Calculated properties

* scission of surface-bound CH3NH into surface-bound CH3 and NH on Cu(111): rev-vdW-DF2 (remark: not checked against measurements) reaction energy relative to isolated adsorbed species, without coadsorbate interactions 0.48 eV
* bare Mo(110) surface, reaction SiMe2(NMe2)2 → C6H17N2Si* + H* (by C-H scission; SiMe2(NMe2)2 = bis(dimethylamino)dimethylsilane), surface cell area 1.12 nm²: rev-vdW-DF2//r2SCAN+rVV10 (remark: not checked against measurements) energy change from isolated reactants to adsorbed products, surface annealed -2.43 eV
* dissociation of adsorbed HCOOH into adsorbed HCOO and H on Co(0001): optB88-vdW//rev-vdW-DF2 (remark: not checked against measurements) reaction energy relative to isolated adsorbed species, without coadsorbate interactions -0.87 eV
* amorphous Si3N4 with 4.3 F and 4.3 NH per nm², reaction F* + Hf(NMe2)4 → NMe2* + HfF(NMe2)3 (Hf(NMe2)4 = tetrakis(dimethylamido)hafnium), 1.16 nm² cell: HSE06-D3(BJ)//r2SCAN+rVV10 (remark: not checked against measurements; its edge-sharing tetrahedra may be unusually reactive; one patch of a glass that a learned potential made; the slab has a lower form) reaction energy from the separated reactants to the separated products -0.54 eV
* NiAl(110) with a terrace Cl coverage of 1.1 nm⁻², etch step *AlCl + *Cl → AlCl2(g) (the Al is an adatom, and takes Cl from the terrace), 0.92 nm² supercell: RPBE//r2SCAN+rVV10 (remark: not checked against measurements; the open-shell product is less sure) net reaction energy after product desorption 1.70 eV, desorption energy of the gaseous reaction product 2.25 eV
* the reaction cyclo[CCHCHCHCHCH]* → cyclo[CCCHCHCHCH]* + H* on Rh(111): r2SCAN+rVV10//rev-vdW-DF2 (remark: not checked against measurements; the slab's lower magnetic state isn't used) reaction energy relative to isolated adsorbed species, without coadsorbate interactions 0.47 eV
* loss of iodine from SiI2OCH(CH2N(CH3)2)(CH3)* to form SiIOCH(CH2N(CH3)2)(CH3)* and I* on the Si-terminated (111) facet of NiSi2: optB88-vdW//rev-vdW-DF2 (remark: not checked against measurements) reaction energy relative to isolated adsorbed species, without coadsorbate interactions 0.05 eV
* the reaction SiF3I* → SiF3* + I* on Si-terminated IrSi(011) (axes b < a < c): optB88-vdW//rev-vdW-DF2 (remark: not checked against measurements) reaction energy relative to isolated adsorbed species, without coadsorbate interactions -1.61 eV
* Si(100)-2×1 with the dangling bond of every dimer atom saturated by one H, etch step (*Si)2(*SiH)SiH + HCl(g) → (*Si)2SiHCl + *SiH2 (HCl breaking the Si-Si dimer bond; doped with P; P in place of a subsurface Si, two bonds from the site), cell area 1.18 nm²: r2SCAN+rVV10 (remark: not checked against measurements; a state is metallic, and so sensitive to the k-mesh; for very heavy doping, and the dopant's effect is uncertain by about 0.1 eV) reaction energy ΔEr (product relative to isolated reactants) -0.78 eV
* surface reaction CH3CHC(O)CHCCHCHCH* + O* ⟶ CH3CHC(O)CHCCHCHC* + OH* on the Ru(0001) slab: optB88-vdW//rev-vdW-DF2 (remark: not checked against measurements) reaction energy relative to isolated adsorbed species, without coadsorbate interactions 0.41 eV
* amorphous SiO2 with 4.1×10¹⁴ OH/cm², reaction MeSH → SMe* + H* (by S-H scission, opening one of the surface's Si-O bonds; MeSH = methanethiol), surface cell area 1.45 nm²: r2SCAN+rVV10 (remark: not checked against measurements; one patch of a glass that a learned potential made; the slab has a lower form) reaction energy to the adsorbed products, relative to the separated reactants 0.08 eV
* the reaction TaCl3* → TaCl2* + Cl* on Al-terminated Al3Ta(110): optB88-vdW//rev-vdW-DF2 (remark: this method puts whole depositions too far uphill) reaction energy relative to isolated adsorbed species, without coadsorbate interactions 0.01 eV
* bare W(110) surface, reaction [C5H7O2]* + MoOCl4 → Cl* + [C5H7O2]MoOCl3* at a full inhibitor layer of acetylacetone (enol) (bound by Hacac → C5H7O2* + ½ H2; 2.7 per nm²), surface cell area 1.48 nm²: r2SCAN+rVV10 (remark: not checked against measurements; other bonds change too) reaction energy to the adsorbed products, relative to the separated reactants -1.58 eV
* reaction Ni(EtCp)* → Ni(cyclo[C(CHCH3)CHCHCHCH])* + H* on Ni/Si-terminated NiSi(111): RPBE//rev-vdW-DF2 (remark: this method puts whole depositions too far uphill) reaction energy relative to isolated adsorbed species, without coadsorbate interactions -0.50 eV
* dissociation of adsorbed CHCHCHCCCHO into adsorbed CCHCHCCCHO and H on Ir(211): r2SCAN+rVV10//rev-vdW-DF2 (remark: not checked against measurements) reaction energy relative to isolated adsorbed species, without coadsorbate interactions -0.50 eV
* otherwise H-covered Ge(001)-2×1, reaction SiCl2(g) → SiCl2* (addition to dangling bonds; the Si atom bridges the two sites) at the two atoms of one dimer (bare Ge and bare Ge), 2.56 nm² cell: rev-vdW-DF2//r2SCAN+rVV10 (remark: not checked against measurements) ΔE_rxn from the separated reactants to the product -1.80 eV
* amorphous Al2O3 with 7.2×10¹⁴ OH/cm², reaction [C4H9O3P]H* + HfCl4 → [C4H9O3P]HfCl3* + HCl at a full inhibitor layer of butylphosphonic acid (bound by BuPO3H2 + OH* → PC4H10O3* + H2O; 5.4 per nm²), less one molecule per cell,, surface cell area 1.11 nm²: rev-vdW-DF2//r2SCAN+rVV10 (remark: not checked against measurements; a chelated product may be lower; one patch of a glass that a learned potential made; the reference layer relaxed to a lower form; the slab has a lower form) reaction energy to the adsorbed products, relative to the separated reactants -0.19 eV, reaction energy from the separated reactants to the separated products -0.14 eV
* the reaction SiCl* → Cl* + Si* on Si-terminated MnP-type RhSi(011) (axes b < a < c): rev-vdW-DF2 (remark: not checked against measurements) reaction energy relative to isolated adsorbed species, without coadsorbate interactions -0.34 eV
* amorphous InGaZnO4 with 6.9 OH per nm², reaction O-H* + O-Ti(OiPr)3* → (O)2Ti(OiPr)2* + iPrOH (later ligand exchange; following O-H* + Ti(OiPr)4 → O-Ti(OiPr)3* + iPrOH; the grafted Ti is bonded to one O and one OH of the surface), 1.16 nm² cell: HSE06-D3(BJ)//r2SCAN+rVV10 (remark: not checked against measurements; one patch of a glass that a learned potential made) reaction energy including product desorption 0.90 eV, energy of reaction to the adsorbed products (desorption not included) 0.02 eV, energy cost of desorbing the gaseous product from the surface 0.88 eV
* the reaction Al(CH3CH(CH2)CH3)3Cl* → Al(CH3CH(CH2)CH3)2Cl* + CH3CH(CH2)CH3* on Al-terminated Al3Ti(110): r2SCAN+rVV10//rev-vdW-DF2 (remark: this method puts whole depositions too far uphill) reaction energy relative to isolated adsorbed species, without coadsorbate interactions -0.45 eV
* the reaction SiI2OCH(CH2N(CH3)2)(CH3)* → dmap* + SiI2* on Ni-terminated δ-Ni2Si(100) (axes b < a < c), dmap: 1-dimethylamino-2-propoxide: r2SCAN+rVV10//rev-vdW-DF2 (remark: not checked against measurements; a bond is so stretched that an adsorbate may be little more than its pieces) reaction energy relative to isolated adsorbed species, without coadsorbate interactions 0.26 eV
* the reaction Ir(PF3)2* → Ir(PF3)* + PF3* on Al/Ir-terminated IrAl(110): r2SCAN+rVV10//rev-vdW-DF2 (remark: this method puts whole depositions too far uphill) reaction energy relative to isolated adsorbed species, without coadsorbate interactions 0.05 eV
* stepped (000-1) surface of 4H-SiC (bilayer step height), all other surface sites capped by H, reaction Cl* + H* → HCl(g) (recombinative desorption) at two neighbouring atoms of a step's edge (Si-Cl and Si-H), 2.62 nm² supercell: r2SCAN+rVV10 (remark: not checked against measurements) reaction energy including product desorption 4.14 eV
* reaction Ti(N(CH3)2)2(NH2)Cl2* → Ti(N(CH3)2)2Cl2* + NH2* on N/Ti-terminated TiN(100): rev-vdW-DF2 (remark: this method puts whole depositions too far uphill) reaction energy relative to isolated adsorbed species, without coadsorbate interactions 0.36 eV
* amorphous HfO2 with 6.7×10¹⁴ OH/cm², reaction O-H* + MoCl5 → O-MoCl4* + HCl at a full inhibitor layer of butylphosphonic acid (bound by BuPO3H2 + OH* → PC4H10O3* + H2O; 3.3 per nm²), surface cell area 1.19 nm²: optB88-vdW//r2SCAN+rVV10 (remark: not checked against measurements; one patch of a glass that a learned potential made; the separated products may be too high) reaction energy from the separated reactants to the separated products -0.86 eV
* surface reaction Ti(CH3C(CH2)CH3)F3(ads) → TiF3(ads) + CH3C(CH2)CH3(ads) on Al-terminated γ-TiAl(110): optB88-vdW//rev-vdW-DF2 (remark: this method puts whole depositions too far uphill) reaction energy relative to isolated adsorbed species, without coadsorbate interactions 0.32 eV
* unpassivated, adsorbate-free Si(001) surface, 2×1, reaction 2 As (top layer) → As2(g) + a dimer vacancy (desorption of a group V dimer) at the two atoms of one dimer (bare As and bare As), 2.36 nm² supercell: r2SCAN+rVV10 (remark: not checked against measurements; its electronic state is in doubt) reaction energy including product desorption 5.37 eV
* amorphous Si40O70 (SiOₓ, x = 1.75), reaction Si-Si + HF → Si-F + H-Si of one molecule with one Si-Si bond, at a 2.32 Å bond chosen as representative, where the Si under attack is bound to 3 O and 1 Si and the departing Si to 2 O and 2 Si, the latter's back bonds at 106°, 106° and 117° to the bond: PBE0-D3(BJ) on r2SCAN+rVV10 geometries (remark: the same calculation in r2SCAN+rVV10 missed its lab check on reaction energies; the glass is a bond-switching model) energy of the product minus that of the free molecule plus the empty glass -0.46 eV
* reaction NH* → H* + N* on Mo/Si-terminated tetragonal MoSi2(110): RPBE//rev-vdW-DF2 (remark: not checked against measurements) reaction energy relative to isolated adsorbed species, without coadsorbate interactions 0.23 eV
* amorphous WO3 with 4.1 × 10¹⁴ OH/cm² (model of W native oxide), reaction C2H5O* → C2H4 + O* + H* at a full inhibitor layer of ethanol (bound by EtOH + OH* → C2H5O* + H2O; 3.4 per nm²), surface cell area 1.46 nm²: ωB97M-V//r2SCAN+rVV10 (remark: r2SCAN+rVV10 missed its lab check on layers' densities and losses; may be too low, as electrons probably enter the slab's coarsely sampled conduction band; one patch of a glass that a learned potential made) reaction energy excluding product desorption 0.82 eV, reaction energy including product desorption 1.16 eV, reaction energy for desorption of the gaseous product 0.34 eV
* AlN(0001) with 3/4 ML NH2 and 1/4 ML NH3 on the top-layer Al atoms, reaction N-H* + hexyne → N-(hexyne·H)* (hexyne = 3-hexyne), surface cell area 1.00 nm²: rev-vdW-DF2//r2SCAN+rVV10 (remark: not checked against measurements; the polar slab has an unscreened field) energy change from isolated reactants to adsorbed products, surface annealed -0.32 eV
* the reaction RuF5* + AlCl3* → AlCl3F* + RuF4* on Al-terminated RuAl(100): rev-vdW-DF2 (remark: this method puts whole depositions too far uphill) reaction energy relative to isolated adsorbed species, without coadsorbate interactions -2.20 eV